DFT results

We ran rev-vdW-DF2 on SrAuI (R-3m) and found that its formation energy is -1.20 eV atom⁻¹.
We ran HSE on ErHS (P4/nmm) (remark: 4f levels left out) and found that its computed electronic band gap is 0.94 eV.
When TlSbO₂ (P2/c) is calculated with HSE, the computed electronic band gap is 1.66 eV.
We ran GGA-PBE on AcTe (Fm3̄m) and found that its formation energy is -1.50 eV atom⁻¹.
We ran VASP (RPBE) on Pt/Re(0001) at +1.5% strain, 170 °C and found that its mean d-band energy is -2.52 eV, its lowest second-layer exchange energy is 0.22 eV, its adsorption energy of CO is -1.13 eV, its adsorbate–substrate stretch frequency of on-top CO is 445 cm⁻¹ and its stretching frequency ν(C–O) for top-site CO is 2064 cm⁻¹.
We ran GGA-PBE on CsPa₃As₄ (R3̄m) and found that its atomic volume is 28.5 Å3/atom.
When BaLuInTe4 (Pnma) is calculated with HSE, the computed electronic band gap is 1.16 eV.
We ran BEEF-vdW on BaSrAl₆ (Amm2) and found that its atomic volume is 25.0 Å3/atom.
When the (100) CdI surface (C2/m) is calculated with r²SCAN+D4, the E_vac − E_VBM is 5.35 eV.
We ran r²SCAN+rVV10 on the (001) Ta₂NbBi surface (P4/mmm) and found that its surface energy σ is 0.40 J m⁻².
When the (0001) CaPbCl₆ surface (P312) is calculated with band alignment in G0W0 (on r²SCAN's bands), the G0W0 ionization potential is 9.92 eV and the depth of the G0W0 conduction band minimum below the vacuum level at the most stable surface is 6.02 eV.
When CsInBr2 (Cmcm) is calculated with r²SCAN+rVV10, the net magnetic moment μ is 0.00 μ_B/atom.
We ran VASP (PBEsol with hybrid band edges) on MoS2, doped with 10^20.6 cm⁻³ Nb, grown at 1100 °C with anion share 0.76 (remark: in holes, at the solubility limit) and found that its log10 of the doping limit in cm⁻³ is 20.08.
We ran our DFT code (LDA) on H in Cu with 100 ppm Zr at 150 °C and found that its migration energy Em is 0.406 eV and its trap binding energy is 0.107 eV.
We ran VASP (PBEsol with hybrid band edges) on silicon–germanium with 5% germanium content, grown at 900 °C and doped with boron to 10^18.5 atoms/cm³ (remark: in holes, at the solubility limit) and found that its log10 of the doping limit in cm⁻³ is 19.35.
When MnBrCl (C2/m) is calculated with r²SCAN+rVV10, the energy per unit area required to peel a layer from the bulk is 12.3 meV/Å^2.